Simulation summary

r2SCAN meta-GGA gives tetragonal ScCuGa₅ [#123] an E_f of -0.3 eV/atom. rev-vdW-DF2 gives trigonal Mg₂Al₂Se₄S [#156] an E_f of -1.1 eV/atom. r2SCAN+rVV10 gives orthorhombic Sc₄Bi₃Se [#65] an E_f of -1.1 eV/atom. r2SCAN+U gives trigonal Ba₅Cr₅O₁₄ [#164] an E_f of -2.7 eV/atom. r2SCAN meta-GGA predicts that monoclinic Mg₄Ag₂In₅ [#10] has an E_f of -0.1 eV/atom. r2SCAN meta-GGA gives Zr3In [P63/mmc] an E_f of -0.3 eV/atom. r2SCAN meta-GGA gives rhombohedral Pd₄Zn₃ [#148] an E_f of -0.5 eV/atom. r2SCAN meta-GGA predicts that A-site-ordered perovskite LaCu₃Fe₄O₁₂ has an E_f of -1.6 eV/atom. r2SCAN+rVV10 gives rhombohedral Sr₁₄Sn₃As₁₂ [#146] an E_f of -1.2 eV/atom. r2SCAN meta-GGA predicts that rhombohedral Zr₂PS [#160] has an E_f of -1.6 eV/atom. r2SCAN meta-GGA predicts that Heusler LiNi₂Ge has an E_f of -0.3 eV/atom. r2SCAN+rVV10 predicts that tetragonal In₂GaSn [#123] has an E_f of 0.1 eV/atom. r2SCAN meta-GGA gives orthorhombic Y₂Pt₃Ge₅ [#36] an E_f of -0.8 eV/atom. rev-vdW-DF2 gives 3R-NbS2 [R3m] an E_f of -1.1 eV/atom. When NbS2 (phase not stated) is measured, the formation enthalpy is -356 kJ/mol (298.15 K). r2SCAN+rVV10 gives monoclinic AuAsS [#11] an E_f of 0.0 eV/atom. r2SCAN+rVV10 gives hexagonal Zr₂NiAs₂ [#194] an E_f of -1.2 eV/atom.